Relaxed structures from a DFT study of Hf on Ga's site in GaP (F-43m)

They can include metastable forms and reference structures, such as a clean host or a free molecule. Learned potentials proposed many of the starting structures, and made any amorphous part.

A periodic cell (Ga127HfP128, charge +1), relaxed in r2SCAN:
256
Lattice="-10.9039 10.9039 10.9039 10.9039 -10.9039 10.9039 10.9039 10.9039 -10.9039" pbc="T T T"
Ga 10.881 8.134 -8.134
Ga 8.133 10.882 -8.134
P 6.812 6.813 -6.813
P 12.271 6.797 -6.797
P 9.537 9.538 -6.802
P 6.796 12.272 -6.797
Ga 5.449 5.45 -5.45
Ga 10.898 5.439 -5.439
Ga 8.17 8.17 -5.44
Ga 5.439 10.899 -5.439
P 6.816 4.09 -4.089
P 12.266 4.084 -4.084
P 4.089 6.817 -4.089
P 9.54 6.812 -4.085
P 6.812 9.541 -4.085
P 4.083 12.267 -4.084
Ga 5.46 2.726 -2.726
Ga 10.902 2.723 -2.723
Ga 16.344 2.734 -2.734
Ga 2.725 5.461 -2.726
Ga 8.177 5.45 -2.722
Ga 13.626 5.454 -2.726
Ga 5.45 8.178 -2.722
Ga 10.902 8.177 -2.722
Ga 2.722 10.903 -2.723
Ga 8.176 10.902 -2.722
Ga 5.453 13.626 -2.726
Ga 2.733 16.344 -2.734
P 1.436 1.436 -1.436
P 6.818 1.363 -1.363
P 12.266 1.362 -1.362
P 17.705 1.366 -1.366
P 4.106 4.107 -1.368
P 9.541 4.088 -1.362
P 14.988 4.091 -1.363
P 1.363 6.819 -1.363
P 6.82 6.82 -1.363
P 12.265 6.815 -1.362
P 4.088 9.542 -1.362
P 9.541 9.542 -1.362
P 1.361 12.266 -1.362
P 6.815 12.266 -1.362
P 4.091 14.989 -1.363
P 1.365 17.706 -1.366
Hf -0.001 0 0
Ga 5.464 0 0
Ga 10.903 0 0
Ga 16.342 0 0
Ga 8.181 2.727 0.002
Ga 13.626 2.727 -0.001
Ga 2.769 2.77 0.022
Ga -0.001 5.465 0
Ga 5.464 5.465 0.005
Ga 10.903 5.452 0
Ga 2.726 8.181 0.002
Ga 8.18 8.181 0.001
Ga -0.001 10.904 0
Ga 5.451 10.904 0
Ga 2.726 13.626 -0.001
Ga -0.001 16.343 0
P 1.436 -1.436 1.436
P 6.818 -1.363 1.364
P 12.266 -1.362 1.362
P 17.705 -1.366 1.366
P -1.437 1.436 1.436
P 4.101 1.366 1.366
P 9.541 1.362 1.362
P 14.988 1.363 1.364
P 1.365 4.102 1.366
P 6.818 4.091 1.363
P 12.265 4.088 1.362
P -1.364 6.819 1.364
P 4.091 6.819 1.363
P 9.541 6.815 1.362
P 1.361 9.541 1.362
P 6.815 9.542 1.362
P -1.363 12.266 1.362
P 4.088 12.266 1.362
P 1.363 14.989 1.364
P -1.366 17.706 1.366
Ga 5.46 -2.726 2.726
Ga 10.902 -2.723 2.723
Ga 16.344 -2.734 2.734
Ga 8.181 0.001 2.727
Ga 13.626 -0.001 2.727
Ga 5.463 2.734 2.734
Ga 10.904 2.723 2.723
Ga 16.347 2.726 2.726
Ga -2.727 5.461 2.726
Ga 2.733 5.463 2.734
Ga 8.181 5.454 2.726
Ga 13.629 5.45 2.723
Ga 0.001 8.181 2.727
Ga 5.453 8.181 2.726
Ga 10.905 8.177 2.723
Ga -2.723 10.903 2.723
Ga 2.722 10.905 2.723
Ga 8.176 10.905 2.723
Ga -0.002 13.626 2.727
Ga 5.45 13.63 2.723
Ga -2.734 16.344 2.734
Ga 2.725 16.347 2.726
Ga 2.769 0.022 2.77
Ga 0.022 2.77 2.77
P 6.816 -4.09 4.09
P 12.266 -4.084 4.084
P 4.106 -1.368 4.107
P 9.541 -1.362 4.089
P 14.988 -1.363 4.091
P 1.365 1.366 4.102
P 6.818 1.363 4.091
P 12.265 1.362 4.089
P -1.369 4.107 4.107
P 4.09 4.091 4.091
P 9.54 4.084 4.084
P 14.99 4.09 4.09
P -4.09 6.817 4.09
P 1.363 6.819 4.091
P 6.814 6.814 4.087
P 12.266 6.812 4.085
P -1.363 9.542 4.089
P 4.083 9.541 4.084
P 9.54 9.54 4.085
P -4.084 12.267 4.084
P 1.361 12.266 4.089
P 6.812 12.267 4.085
P -1.364 14.989 4.091
P 4.089 14.991 4.09
Ga 5.449 -5.45 5.45
Ga 10.898 -5.439 5.439
Ga -5.45 5.45 5.45
Ga 10.909 5.439 5.439
Ga 8.177 8.178 5.443
Ga -5.44 10.899 5.439
Ga 5.439 10.909 5.439
Ga 2.725 -2.726 5.461
Ga 8.177 -2.722 5.45
Ga 13.626 -2.726 5.454
Ga -0.001 0 5.465
Ga 5.464 0.005 5.465
Ga 10.903 0 5.452
Ga -2.727 2.726 5.461
Ga 2.733 2.734 5.464
Ga 8.181 2.726 5.454
Ga 13.629 2.722 5.45
Ga 0.005 5.465 5.465
Ga 5.454 5.454 5.454
Ga -2.723 8.178 5.45
Ga 2.725 8.181 5.454
Ga -0.001 10.904 5.452
Ga -2.726 13.626 5.454
Ga 2.722 13.63 5.45
P 6.812 -6.813 6.813
P 12.271 -6.797 6.797
P 4.089 -4.09 6.817
P 9.54 -4.085 6.813
P 1.363 -1.364 6.819
P 6.82 -1.363 6.82
P 12.265 -1.362 6.816
P -1.364 1.363 6.819
P 4.091 1.363 6.819
P 9.541 1.362 6.816
P -4.09 4.09 6.817
P 1.363 4.091 6.819
P 6.814 4.087 6.814
P 12.266 4.085 6.813
P -6.814 6.813 6.813
P -1.364 6.82 6.82
P 4.086 6.814 6.814
P 9.535 6.797 6.797
P -4.086 9.541 6.813
P 1.362 9.542 6.816
P 6.796 9.536 6.797
P -6.797 12.272 6.797
P -1.363 12.266 6.816
P 4.084 12.267 6.813
Ga 10.881 -8.134 8.134
Ga 10.925 8.134 8.134
Ga -8.135 10.882 8.134
Ga 8.133 10.926 8.134
Ga 8.17 -5.44 8.17
Ga 5.45 -2.722 8.178
Ga 10.902 -2.723 8.177
Ga 2.726 0.001 8.181
Ga 8.18 0.001 8.181
Ga 0.001 2.727 8.181
Ga 5.453 2.726 8.182
Ga 10.905 2.723 8.177
Ga 8.177 5.443 8.178
Ga -2.723 5.45 8.178
Ga 2.725 5.454 8.182
Ga -5.441 8.17 8.17
Ga 0.001 8.181 8.181
Ga 5.443 8.178 8.178
Ga -2.723 10.902 8.177
Ga 2.722 10.905 8.177
P 9.537 -6.802 9.538
P 6.812 -4.085 9.541
P 4.088 -1.362 9.542
P 9.541 -1.362 9.542
P 1.361 1.362 9.542
P 6.815 1.362 9.542
P -1.363 4.088 9.542
P 4.083 4.084 9.541
P 9.54 4.085 9.54
P -4.086 6.812 9.541
P 1.362 6.815 9.542
P 6.796 6.797 9.536
P -6.802 9.538 9.538
P -1.363 9.542 9.542
P 4.084 9.54 9.54
P 9.467 9.468 9.468
Ga 8.133 -8.134 10.882
Ga 5.439 -5.439 10.899
Ga 2.722 -2.723 10.903
Ga 8.176 -2.723 10.902
Ga -0.001 0 10.904
Ga 5.451 0 10.904
Ga -2.723 2.723 10.903
Ga 2.722 2.723 10.905
Ga 8.176 2.722 10.905
Ga -5.44 5.439 10.899
Ga 5.439 5.439 10.909
Ga -0.001 5.452 10.904
Ga -8.135 8.134 10.882
Ga 8.133 8.134 10.926
Ga -2.723 8.177 10.903
Ga 2.722 8.177 10.905
P 6.796 -6.797 12.272
P 4.083 -4.084 12.267
P 1.361 -1.362 12.266
P 6.815 -1.362 12.266
P -1.363 1.362 12.266
P 4.088 1.362 12.266
P -4.084 4.084 12.267
P 1.361 4.088 12.266
P 6.812 4.085 12.267
P -6.797 6.797 12.272
P -1.363 6.815 12.266
P 4.084 6.812 12.267
Ga 5.453 -2.726 13.626
Ga 2.726 -0.001 13.626
Ga -0.002 2.727 13.626
Ga 5.45 2.722 13.63
Ga -2.726 5.454 13.626
Ga 2.722 5.45 13.63
P 4.091 -1.363 14.989
P 1.363 1.363 14.989
P -1.364 4.091 14.989
P 4.089 4.09 14.991
Ga 2.733 -2.734 16.344
Ga -0.001 0 16.343
Ga -2.734 2.734 16.344
Ga 2.725 2.726 16.347
P 1.365 -1.366 17.706
P -1.366 1.366 17.706

A periodic cell (Ga127HfP128, net moment 1 μB), relaxed in r2SCAN:
256
Lattice="-10.9039 10.9039 10.9039 10.9039 -10.9039 10.9039 10.9039 10.9039 -10.9039" pbc="T T T"
P 9.457 12.328 -9.458
Ga 10.897 8.158 -8.143
Ga 8.129 10.909 -8.13
P 6.813 6.817 -6.814
P 12.27 6.804 -6.793
P 9.533 9.543 -6.803
P 6.778 12.272 -6.779
Ga 5.452 5.452 -5.452
Ga 10.902 5.445 -5.44
Ga 8.172 8.178 -5.445
Ga 5.427 10.902 -5.428
Ga 8.171 13.629 -5.441
P 6.82 4.092 -4.092
P 12.265 4.085 -4.083
P 4.087 6.814 -4.088
P 9.539 6.815 -4.085
P 6.808 9.54 -4.083
P 4.073 12.269 -4.074
P 9.538 12.266 -4.085
Ga 10.902 2.723 -2.723
Ga 2.726 5.449 -2.726
Ga 8.179 5.452 -2.724
Ga 13.627 5.452 -2.723
Ga 5.448 8.176 -2.722
Ga 10.903 8.179 -2.724
Ga 2.716 10.903 -2.716
Ga 8.173 10.903 -2.723
Ga 5.447 13.631 -2.722
Ga 2.724 16.36 -2.725
P 12.265 1.361 -1.362
P 4.109 4.1 -1.367
P 9.54 4.088 -1.362
P 14.988 4.089 -1.363
P 1.362 6.808 -1.362
P 6.819 6.819 -1.362
P 12.265 6.816 -1.362
P 4.084 9.539 -1.36
P 9.54 9.543 -1.362
P 1.358 12.27 -1.358
P 6.811 12.267 -1.361
P 4.087 14.997 -1.361
P 1.361 17.726 -1.362
Hf -0.001 0 0.001
Ga 5.457 0 0
Ga 10.903 0 0
Ga 16.348 0 0
Ga 2.76 2.746 0.006
Ga 8.178 2.725 0
Ga 13.627 2.725 0
Ga 19.046 2.747 -0.004
Ga -0.001 5.445 0.001
Ga 5.462 5.459 0.002
Ga 10.903 5.452 0
Ga 16.343 5.459 -0.001
Ga 2.723 8.174 0
Ga 8.179 8.181 0.001
Ga -0.001 10.904 0
Ga 5.447 10.904 0
Ga 2.723 13.634 0.001
Ga -0.001 16.363 0
P 1.444 -1.424 1.446
P 6.818 -1.362 1.365
P 12.265 -1.361 1.363
P 17.706 -1.361 1.37
P 4.099 1.361 1.371
P 9.54 1.361 1.363
P 14.988 1.362 1.365
P 1.361 4.081 1.363
P 6.817 4.088 1.364
P 12.265 4.088 1.363
P 17.696 4.1 1.368
P -1.364 6.809 1.363
P 4.087 6.811 1.362
P 9.54 6.816 1.363
P 1.358 9.537 1.359
P 6.811 9.541 1.362
P -1.36 12.27 1.359
P 4.084 12.269 1.361
P 9.54 12.265 1.363
P 1.362 14.999 1.363
P -1.364 17.726 1.363
Ga 5.461 -2.726 2.733
Ga 10.902 -2.723 2.724
Ga 16.348 -2.726 2.731
Ga 8.179 0 2.73
Ga 13.626 -0.001 2.73
Ga 5.458 2.726 2.731
Ga 10.903 2.723 2.724
Ga 16.344 2.726 2.733
Ga -2.728 5.449 2.727
Ga 2.724 5.447 2.726
Ga 8.178 5.451 2.724
Ga 13.626 5.452 2.725
Ga -0.001 8.174 2.725
Ga 5.447 8.177 2.722
Ga 10.903 8.179 2.725
Ga -2.718 10.903 2.717
Ga 2.716 10.904 2.717
Ga 8.173 10.904 2.724
Ga -0.001 13.634 2.725
Ga 5.448 13.631 2.723
Ga -2.727 16.36 2.726
Ga 2.726 16.359 2.727
Ga 2.773 -0.005 2.774
Ga 0.004 2.746 2.761
P 6.82 -4.092 4.093
P 12.265 -4.084 4.084
P 4.124 -1.368 4.126
P 9.541 -1.363 4.092
P 14.986 -1.364 4.095
P 1.369 1.361 4.101
P 6.82 1.364 4.095
P 12.264 1.363 4.092
P -1.368 4.1 4.111
P 4.089 4.087 4.09
P 9.54 4.084 4.084
P 14.986 4.092 4.093
P -4.09 6.814 4.089
P 1.36 6.811 4.088
P 6.81 6.812 4.084
P 12.266 6.815 4.086
P -1.362 9.539 4.085
P 4.073 9.539 4.075
P 9.538 9.542 4.085
P -4.075 12.269 4.075
P 1.359 12.269 4.085
P 6.808 12.268 4.083
P -1.363 14.997 4.088
P 4.087 14.994 4.089
Ga 10.904 5.445 5.441
Ga -2.723 8.176 5.449
Ga 2.721 8.177 5.448
Ga 8.171 8.178 5.442
Ga -5.43 10.902 5.429
Ga -0.001 10.904 5.449
Ga 5.427 10.906 5.429
Ga -2.723 13.631 5.448
Ga 2.721 13.631 5.449
Ga 8.172 13.63 5.446
Ga 5.452 -5.452 5.453
Ga 2.731 -2.726 5.463
Ga 8.181 -2.727 5.456
Ga 13.625 -2.727 5.455
Ga -0.001 0 5.459
Ga 5.474 0.002 5.476
Ga 10.903 0 5.456
Ga 2.729 2.726 5.459
Ga 8.181 2.727 5.455
Ga 13.625 2.727 5.456
Ga -5.454 5.453 5.453
Ga 0 5.459 5.464
Ga 5.45 5.451 5.451
P 4.091 -4.092 6.821
P 9.541 -4.093 6.817
P 1.364 -1.362 6.819
P 6.829 -1.365 6.83
P 12.263 -1.365 6.819
P 4.094 1.364 6.821
P 9.542 1.365 6.819
P -4.094 4.092 6.821
P 1.362 4.088 6.819
P 6.814 4.09 6.816
P 12.264 4.093 6.816
P -6.815 6.817 6.814
P -1.364 6.819 6.821
P 4.082 6.812 6.812
P 9.536 6.804 6.794
P -4.084 9.54 6.809
P 1.361 9.541 6.813
P 6.778 9.536 6.779
P -6.78 12.272 6.779
P -1.363 12.267 6.813
P 4.082 12.268 6.809
P 9.533 12.265 6.804
P 6.813 14.991 6.814
Ga 10.908 8.158 8.144
Ga -8.131 10.909 8.131
Ga 8.129 10.899 8.131
Ga 8.177 -5.456 8.179
Ga 5.455 -2.727 8.182
Ga 10.903 -2.73 8.18
Ga 2.728 0 8.181
Ga 8.186 0 8.188
Ga -0.001 2.725 8.18
Ga 5.454 2.727 8.182
Ga 10.903 2.73 8.18
Ga -2.725 5.452 8.18
Ga 2.723 5.451 8.18
Ga 8.176 5.455 8.177
Ga -5.446 8.178 8.174
Ga -0.001 8.181 8.181
Ga 5.44 8.178 8.172
Ga -2.725 10.903 8.175
Ga 2.722 10.904 8.175
Ga -5.443 13.629 8.172
Ga 5.444 13.63 8.174
P 9.54 -6.822 9.542
P 6.815 -4.093 9.543
P 4.09 -1.363 9.543
P 9.544 -1.366 9.546
P 1.361 1.361 9.542
P 6.818 1.365 9.544
P -1.363 4.088 9.542
P 4.082 4.084 9.542
P 9.54 4.095 9.542
P -4.087 6.815 9.541
P 1.361 6.816 9.542
P 6.792 6.804 9.537
P -6.805 9.543 9.534
P -1.364 9.543 9.542
P 4.084 9.542 9.539
P 9.457 9.48 9.459
P -9.46 12.328 9.459
P -4.086 12.266 9.539
P 6.802 12.265 9.534
Ga 2.722 -2.723 10.904
Ga 8.179 -2.73 10.904
Ga -0.001 0 10.904
Ga 5.454 0 10.904
Ga -2.725 2.723 10.904
Ga 2.722 2.723 10.905
Ga 8.179 2.73 10.904
Ga -5.441 5.445 10.903
Ga 5.439 5.445 10.905
Ga -0.001 5.452 10.904
Ga -8.144 8.158 10.899
Ga -2.726 8.179 10.904
Ga 2.723 8.179 10.904
Ga 8.142 8.157 10.909
P 4.082 -4.084 12.267
P 1.361 -1.361 12.267
P 6.818 -1.365 12.265
P 4.09 1.363 12.266
P -4.085 4.084 12.267
P 1.361 4.088 12.267
P 6.815 4.093 12.266
P -6.795 6.804 12.271
P -1.364 6.816 12.266
P 4.084 6.815 12.268
Ga 5.454 -2.727 13.626
Ga 2.728 0 13.628
Ga -0.001 2.725 13.629
Ga 5.455 2.727 13.626
Ga -2.725 5.452 13.629
Ga 2.723 5.452 13.628
P 4.094 -1.364 14.987
P 1.364 1.362 14.989
P -1.365 4.089 14.99
P 4.091 4.092 14.987
Ga 2.729 -2.726 16.349
Ga -0.001 0 16.35
Ga 2.731 2.726 16.346
Ga -0.002 5.459 16.345
P 1.369 -1.361 17.708
P 1.366 4.1 17.698
Ga -0.006 2.746 19.048

A periodic cell (Ga127HfP128, charge -1, net moment 2 μB), relaxed in r2SCAN:
256
Lattice="-10.9039 10.9039 10.9039 10.9039 -10.9039 10.9039 10.9039 10.9039 -10.9039" pbc="T T T"
P 6.824 6.826 -6.814
P 12.264 6.816 -6.815
P 9.543 9.544 -6.817
P 6.815 12.266 -6.815
Ga 5.466 5.467 -5.453
Ga 10.903 5.452 -5.451
Ga 8.183 8.184 -5.452
Ga 5.451 10.904 -5.451
P 6.814 4.09 -4.088
P 12.266 4.088 -4.09
P 4.089 6.815 -4.088
P 9.541 6.816 -4.088
P 6.815 9.542 -4.088
Ga 16.351 2.73 -2.722
Ga 8.177 5.45 -2.728
Ga 13.626 5.454 -2.725
Ga 5.449 8.177 -2.728
Ga 10.902 8.178 -2.722
Ga 8.177 10.903 -2.722
Ga 5.453 13.627 -2.725
Ga 2.729 16.352 -2.722
P 1.363 1.363 -1.363
P 6.814 1.362 -1.361
P 12.266 1.362 -1.363
P 4.086 4.087 -1.364
P 9.54 4.078 -1.373
P 14.987 4.092 -1.36
P 1.362 6.815 -1.361
P 6.811 6.812 -1.367
P 12.266 6.814 -1.363
P 4.077 9.54 -1.373
P 9.54 9.541 -1.36
P 6.813 12.267 -1.363
P 4.091 14.988 -1.36
P 17.691 1.366 -1.336
P 1.365 17.693 -1.337
Ga 5.465 -0.002 0.015
Ga 10.902 0 0.001
Ga 16.34 0.002 0.016
Ga 2.721 2.722 -0.003
Ga 8.176 2.723 -0.001
Ga 13.626 2.726 0.002
Ga 5.448 5.448 -0.003
Ga 10.901 5.437 -0.014
Ga -0.003 5.466 0.015
Ga 2.722 8.177 -0.001
Ga 8.173 8.174 -0.003
Ga -0.001 10.903 0.001
Ga 5.436 10.902 -0.014
Ga 2.725 13.627 0.003
Ga 0.001 16.341 0.015
P 9.537 6.789 1.338
P 6.788 9.537 1.337
P 6.824 -1.363 1.374
P 12.264 -1.363 1.365
P 17.717 -1.363 1.364
P 4.088 1.363 1.364
P 9.541 1.363 1.365
P 14.981 1.363 1.374
P 1.362 4.089 1.364
P 6.811 4.084 1.361
P 12.265 4.089 1.363
P -1.364 6.825 1.374
P 4.084 6.811 1.361
P 1.363 9.542 1.365
P -1.364 12.265 1.365
P 4.088 12.266 1.363
P 1.362 14.982 1.374
P -1.364 17.718 1.364
Ga 5.453 -2.727 2.729
Ga 10.903 -2.729 2.727
Ga 16.357 -2.723 2.726
Ga 2.724 -0.001 2.723
Ga 8.183 0 2.733
Ga 13.622 0 2.734
Ga 19.081 0.001 2.724
Ga -0.002 2.725 2.723
Ga 5.449 2.723 2.726
Ga 10.902 2.729 2.727
Ga 16.353 2.726 2.729
Ga 2.722 5.45 2.726
Ga 8.173 5.448 2.723
Ga -2.727 5.454 2.729
Ga 13.625 5.456 2.73
Ga -0.001 8.184 2.733
Ga 5.448 8.174 2.722
Ga 10.89 8.152 2.7
Ga 2.728 10.903 2.727
Ga 8.151 10.891 2.7
Ga -0.001 13.623 2.734
Ga 5.454 13.626 2.73
Ga -2.724 16.358 2.726
Ga 2.725 16.353 2.729
Ga 0 19.082 2.723
P 9.47 9.472 4.019
P 6.813 -4.089 4.09
P 12.266 -4.092 4.09
P 4.087 -1.362 4.089
P 9.543 -1.365 4.093
P 14.99 -1.364 4.091
P 1.358 1.36 4.087
P 6.815 1.363 4.091
P 12.262 1.365 4.093
P -1.363 4.088 4.089
P 4.077 4.078 4.09
P 9.54 4.092 4.09
P 14.992 4.089 4.089
P -4.09 6.814 4.089
P 1.363 6.816 4.091
P 6.788 6.789 4.086
P 12.267 6.815 4.089
P -1.366 9.544 4.093
P 4.091 9.54 4.089
P 1.364 12.263 4.093
P 6.814 12.267 4.089
P -1.365 14.991 4.091
P 4.087 14.993 4.089
Ga 8.151 8.152 5.439
Ga 5.436 -5.438 5.454
Ga 2.718 -2.719 5.452
Ga 8.177 -2.729 5.453
Ga 13.628 -2.729 5.452
Ga -0.001 0 5.452
Ga 5.45 0 5.453
Ga 10.902 0 5.453
Ga -2.72 2.719 5.452
Ga 2.718 2.719 5.452
Ga 8.177 2.729 5.452
Ga 13.628 2.729 5.453
Ga -5.438 5.437 5.454
Ga 5.436 5.437 5.451
Ga -0.001 5.452 5.452
Ga 10.903 5.459 5.452
Ga -2.73 8.178 5.453
Ga 2.728 8.178 5.452
Ga -0.001 10.904 5.453
Ga 5.458 10.904 5.452
Ga -2.73 13.629 5.452
Ga 2.728 13.629 5.454
P 6.788 -6.789 6.818
P 12.267 -6.815 6.816
P 4.077 -4.078 6.815
P 9.54 -4.091 6.816
P 1.358 -1.36 6.817
P 6.815 -1.364 6.814
P 12.262 -1.365 6.813
P -1.361 1.36 6.817
P 4.086 1.362 6.816
P 9.543 1.365 6.813
P 14.99 1.363 6.814
P -4.08 4.078 6.815
P 1.361 4.088 6.816
P 6.813 4.089 6.816
P 12.266 4.091 6.815
P -6.79 6.789 6.819
P -1.365 6.816 6.814
P 4.088 6.814 6.816
P 9.539 6.815 6.816
P -4.092 9.54 6.815
P 1.364 9.544 6.813
P 6.814 9.54 6.816
P -6.816 12.267 6.816
P -1.366 12.263 6.813
P 4.09 12.267 6.816
Ga 10.89 -8.151 8.205
Ga 13.625 -5.456 8.175
Ga 8.173 -5.448 8.182
Ga 5.448 -2.724 8.179
Ga 10.902 -2.729 8.178
Ga 2.724 0.001 8.182
Ga 8.183 0 8.172
Ga 13.622 0 8.172
Ga -0.001 2.726 8.181
Ga 5.453 2.726 8.176
Ga 10.904 2.729 8.178
Ga -2.725 5.45 8.179
Ga 2.725 5.454 8.176
Ga 8.181 5.456 8.175
Ga -5.45 8.174 8.182
Ga -0.001 8.184 8.172
Ga 5.455 8.182 8.175
Ga 10.915 8.152 8.204
Ga -8.152 10.891 8.205
Ga -2.73 10.903 8.178
Ga 2.728 10.905 8.178
Ga 8.15 10.916 8.205
Ga -5.457 13.625 8.175
Ga -0.001 13.623 8.172
P 6.811 -4.085 9.544
P 4.089 -1.363 9.541
P 9.541 -1.364 9.54
P 1.362 1.363 9.544
P 6.824 1.363 9.531
P 12.264 1.363 9.541
P -1.364 4.09 9.541
P 4.091 4.092 9.537
P 9.54 4.089 9.542
P -4.086 6.812 9.544
P 1.362 6.826 9.531
P 6.815 6.817 9.54
P -1.365 9.542 9.541
P 4.088 9.541 9.542
P 9.539 9.54 9.541
P 9.536 -6.789 9.567
P -6.79 9.537 9.567
Ga 8.173 -8.174 10.908
Ga 5.448 -5.449 10.907
Ga 2.721 -2.722 10.908
Ga 8.177 -2.724 10.906
Ga -0.001 0 10.911
Ga 5.465 0.002 10.89
Ga -2.723 2.722 10.908
Ga 2.729 2.73 10.901
Ga 8.179 2.726 10.903
Ga -5.45 5.448 10.907
Ga 0 5.467 10.89
Ga 5.454 5.455 10.902
Ga -8.175 8.174 10.908
Ga -2.725 8.177 10.907
Ga 2.725 8.181 10.902
Ga 8.181 8.182 10.901
P 4.114 1.367 12.241
P 1.365 4.115 12.241
P 9.539 -9.541 12.264
P 6.811 -6.812 12.271
P 4.086 -4.087 12.268
P 1.363 -1.363 12.268
P 6.814 -1.363 12.266
P -1.365 1.364 12.267
P -4.089 4.087 12.269
P 6.818 4.092 12.265
P -6.813 6.812 12.272
P -1.364 6.815 12.267
P 4.091 6.82 12.265
P -9.542 9.541 12.264
Ga 5.447 -2.722 13.634
Ga 2.751 0.013 13.603
Ga 8.174 0 13.631
Ga 5.455 2.73 13.627
Ga 0.012 2.752 13.604
Ga -2.724 5.448 13.634
Ga 2.729 5.456 13.626
P 1.432 1.433 14.923
P 4.087 -1.363 14.992
P 6.812 1.363 14.993
P -1.365 4.089 14.992
P 4.114 4.115 14.99
Ga 2.752 2.752 16.343
Ga 2.751 -2.752 16.368
Hf -0.001 0.001 16.357
Ga 5.444 0 16.356
Ga -2.754 2.752 16.369
Ga -0.001 5.445 16.356
P 1.432 -1.433 17.789
P -1.435 1.434 17.79
Ga -0.001 0 21.801
